Calculated properties

gaseous SbBr2(NH2), name: amidodibromoantimony / ωB97X-D3(BJ) / Hirshfeld charge on the Sb atom 0.45 e / least positive Hirshfeld charge on one Br atom -0.20 e / most positive Hirshfeld charge on one Br atom -0.15 e / Hirshfeld charge on the amido ligand -0.10 e
a-InGaZnO4 cooled at a rate of 270 × 10¹² K/s, O atom (neighbours Zn at 1.94 Å (which has 4 O), In at 2.05 Å (5 O), In at 2.06 Å (5 O)), defect-free, melt-quenched sample 2, broadened by 1 eV, energy scale aligned to the experimental peak of ZnO / r2SCAN with half a core hole (remark: such values missed their lab check; a learned potential made the glass) / onset of the O K-edge absorption (where the cross-section reaches 0.25 Mb) 530.95 eV / centroid of the O K-edge absorption (over 528 to 548 eV) 538.79 eV / peak energy of the O K-edge absorption (1st of 4 peaks) 533.0 eV / peak energy of the O K-edge absorption (2nd of 4 peaks) 536.4 eV / peak energy of the O K-edge absorption (3rd of 4 peaks) 544.4 eV / peak energy of the O K-edge absorption (4th of 4 peaks) 546.5 eV
wurtzite ZnO with Sn on 4.17% of the cation sites and compensating vacancies on 4.17% of the cation sites, stress-free, one quasi-random Zn44Sn2O48 cell / r²SCAN (remark: the same calculation in r2SCAN+rVV10 missed its lab check) / optical permittivity perpendicular to c 4.37 / optical permittivity along c 4.42
Al(CH3)ClI(ads) → Al(CH3)Cl(ads) + I(ads) on Al-terminated γ-TiAl(110) / harmonic transition-state theory on RPBE//rev-vdW-DF2 / log10 of the forward rate constant in s⁻¹ (200 °C) 11.9 / log10 of the forward rate constant in s⁻¹ (300 °C) 12.0 / log10 of the forward rate constant in s⁻¹ (400 °C) 12.0 / log10 of the backward rate constant in s⁻¹ (300 °C, per site at unit coverages) 11.2 / log10 of the reaction probability per collision from the gas (300 °C) 0.0
the reaction HN(CH3)2* → N(CH3)2* + H* on Al-terminated RuAl(100) / rev-vdW-DF2 (remark: this method missed its lab check) / activation barrier from the adsorbed reactant 0.97 eV / energy of the transition state relative to the gas-phase reactant -0.17 eV
Si-F bond cleavage in Si(SiH3)3-F (cluster model of halogen-etched Si) by aqueous OH⁻, 6 added explicit waters, c(etchant) = 1 mol/L, along the associative path / ωB97M-V/C-PCM//B3LYP-D4 (remark: this method missed its lab check; the change with temperature is unreliable; rough, as its top isn't a saddle) / log10 of the Eyring rate per bond in s⁻¹ (80 °C, 1 mol/L of etchant) 8.3
Ca-Si co-doped wurtzite AlN with 25% Ca and 25% Si on the cation sites, 0 GPa, Al24Ca12Si12N48 quasirandom supercell, single configuration, one polar domain / HSE06 (remark: not checked against measurements; functionals disagree widely) / piezoelectric constant e33 0.95 C/m²
the gas-phase dissociative electron attachment e⁻ + SiF2ClBr → SiF2Cl + Br⁻ / CCSD(T)//ωB97X-D3(BJ) (remark: not checked against measurements) / thermochemical threshold energy at 0 K 0.89 eV
amorphous indium gallium oxide with an atomic In:Ga ratio of 1:2, O atom (bonded to 3 Ga; 2.84 Å from the defect) at an O vacancy holding one H (charge -1; as H on metal; the missing O was bonded to 2 In and 1 Ga; nearest metals Ga at 1.5 Å, In at 2.0 Å, In at 2.4 Å, Ga at 3.0 Å and Ga at 3.4 Å) / r²SCAN (remark: such values missed their lab check; a learned potential made the glass; metals trap two of the electrons, and in HSE06 such forms are almost never as stable as charge +1) / quadrupole coupling C_Q of ¹⁷O 6.17 MHz / field-gradient asymmetry η 0.22
perovskite BaTiO3 with 2 Al substituting for Ti and 1 O vacancy per 8 formula units, lowest arrangement found, stress-free, space group P4mm, pseudocubic axes a ≤ b ≤ c, single domain at 0 K and fixed strain / r2SCAN+rVV10 with PBEsol's Born charges and ε∞ (remark: this method missed its lab check; the cell is polar, so this may be a frozen ferroelectric's response) / permittivity between fields of ±1 MV/cm (along b) 95.9 / polarization induced by 1 MV/cm (along b) 8.40 μC/cm² / energy density stored at 1 MV/cm (along b) 3.54 J/cm³
Ga2O3 in non-crystalline form, reaction Ga-O + H2O → Ga-OH + H-O of one molecule with one Ga-O bond, one bond selected for low E_TS, r = 1.93 Å, CN(attacked Ga) = 4 O, CN(leaving O) = 3 Ga, θ(Ga–O–Ga) = 93° and 137° relative to the bond / r2SCAN+rVV10 (remark: a learned potential made the glass; other bonds change too; the molecule falls apart with no barrier) / zero-point correction to the reaction energy (from the free gas and the empty glass) 0.12 eV
gas-phase reaction Zr(MeCp)2Me(OMe) + H2O → Zr(MeCp)2Me(OH) + MeOH / transition-state theory on CCSD(T)//PBE0-D3(BJ) (remark: not checked against measurements; the saddle lies below the separated products; the barrier from the reactants' complex may be much higher) / log10 of the rate per molecule in s⁻¹ under 100 Pa of the co-reactant (200 °C) -0.2 / log10 of the rate per molecule in s⁻¹ under 100 Pa of the co-reactant (300 °C) 0.1 / log10 of the rate per molecule in s⁻¹ under 100 Pa of the co-reactant (400 °C) 0.3
amorphous In-Ga oxide (In:Ga = 1:1), O atom (bonded to 4 In; 3.26 Å from the defect) at interstitial H (charge +1; as a hydroxyl; nearest metals Ga at 2.4 Å, In at 2.7 Å, Ga at 2.8 Å, In at 2.9 Å and In at 3.1 Å) / r²SCAN (remark: not checked against measurements; a learned potential made the glass; includes a lasting rearrangement of the glass; without the cell's charged background, about 0.2 eV higher per unit of positive charge; with the core hole its sign may differ) / initial-state O 1s binding-energy shift (relative to its element's mean in the defect-free film) 0.20 eV / initial-state O 1s binding-energy shift (relative to the same atom without the defect) -0.01 eV
antifluorite Rh2As, DFT-r2SCAN optimised crystal structure / HSE06 + Boltzmann transport with a constant mean free path (remark: the same calculation in r2SCAN missed its lab check) / apparent carrier density from the size of the mean Hall coefficient at 295 K 2.27 ×10²² cm⁻³ / Hall mobility at 295 K per nm of mean free path 2.65 cm²/(V s)
gas-phase dissociative ionization e⁻ + Sc(MeCp)2 → Sc(MeCp) + MeCp⁺ + 2 e⁻ / PBE0-D3(BJ)//ωB97X-D3(BJ) (remark: not checked against measurements; a ground state's spin is unsure) / thermochemical threshold energy at 0 K 12.23 eV
ordered In0.75Al0.25As [P-43m, #215], Sn incorporated on the As sublattice (SnAs), ordered alloy, under the most favorable growth conditions for the defect, Δμ_Sn = 0 eV and Δμ_As = -0.72 eV relative to the elemental phases / r2SCAN+rVV10 with HSE06 band edges (remark: the defect may not keep this charge in a larger cell; not checked against measurements) / formation energy with Fermi level at valence band top (charge +3) 2.05 eV / formation energy with Fermi level at valence band top (charge +2) 1.55 eV
P_Rh in RhAl(110) (Al/Rh-terminated, site depth 4.3 Å) / BEEF-vdW on rescaled rev-vdW-DF2 geometries (remark: the same calculation in rev-vdW-DF2 missed its lab check on pure metals) / substitution energy (P taken from gaseous PH3 minus 3/2 H2, Rh returned to solid Rh) 3.36 eV
gaseous Sn(vinyl)⁻, triplet, anion of: vinyltin / B2GP-PLYP-D3(BJ)//ωB97X-D3(BJ) (remark: the singlet is spin-contaminated, so the true gap is probably about twice this) / electronic energy of the singlet relative to the triplet 0.21 eV
polar orthorhombic Hf0.5Zr0.5O2 (space group 29) with a cation-site Ce fraction of 6.25%, ε_xx = ε_yy = +2% referred to the polar phase's (001) plane, this phase's own lowest-energy orientation, one SQS realization, Hf15Zr15Ce2O64 / GGA-PBEsol (remark: not checked against measurements) / energy relative to the polar Pca21 film -10.9 meV per formula unit
gas-phase dissociation InMe3(SMe2)⁺ → InMe2(SMe2) + CH3⁺ / ωB97M-V//ωB97X-D3(BJ) (remark: not checked against measurements) / dissociation energy at 0 K 5.13 eV
MoO⁺ + H + 2e⁻ channel in electron ionization of gaseous Mo(O)H / r2SCAN-D4//ωB97X-D3(BJ) (remark: not checked against measurements; a ground state's spin is unsure) / thermochemical threshold energy at 0 K 10.56 eV
CH3I* → CH3* + I* on the Si-terminated tetragonal WSi2(112) surface / rev-vdW-DF2 (remark: this method missed its lab check) / activation barrier from the adsorbed reactant 0.38 eV / energy of the transition state relative to the gas-phase reactant -0.15 eV
SiH3 adsorbed on bare C54-TiSi2(001), coverage 0.64 per nm², intact / RPBE (remark: the thin slab distorts; the surface is metastable, as it has a lower form) / shortest bond from adsorbate H to surface Ti 1.87 Å
(11-27) TB in WC-type TaN / r²SCAN (remark: not checked against measurements) / work of separation to the crystal's plain, relaxed faces 4.98 J/m² / work of cleaving the perfect crystal on the boundary's planes 7.80 J/m²